First-principles data

crystal & space group & case & functional & remark & result \\
\hline
rhombohedral Y$_{6}$SbO$_{12}$ & R$\bar{3}$, no. 148 & - & DFT (LDA) & - & formation energy -3.55 eV/atom \\
tetragonal HfCuSi$_{2}$ & P4/nmm, no. 129 & (001) plane strained biaxially by +2.4%, remaining dimensions unchanged & DFT (PBEsol) & without LO-TO splitting & highest zone-center phonon frequency 335 cm-1 \\
orthorhombic In$_{3}$PAsBi & Imm2, no. 44 & - & DFT (PBEsol) & - & bulk modulus 50 GPa \\
TiPtNiZn & I-4m2 & - & SevenNet-0 (machine-learned potential) & doubtful: it relaxed to a cell whose proportions differ from the given one's by over 8% & shear modulus (Hill average) 24.19 GPa; Young's modulus (Hill average) 69.10 GPa; elastic constant C11 189.5 GPa; elastic constant C12 141.3 GPa; elastic constant C13 152.9 GPa; elastic constant C33 174.7 GPa \\
hexagonal BaCaSbH & P$\bar{6}$m2, no. 187 & - & hybrid DFT (HSE06) & - & computed band gap 1.54 eV \\
monoclinic Cu$_{3}$AgIn & Cm, no. 8 & - & hybrid DFT (HSE06) & - & density of states within about 0.2 eV of the Fermi level 0.226 states/eV per atom \\
cubic InSnBi & F$\bar{4}$3m, no. 216 & - & OFR2 & - & computed band gap 0.00 eV \\
hexagonal Nb$_{2}$ZnC & P6$_{3}$/mmc, no. 194 & - & WC & - & volume 14.3 Å³/atom \\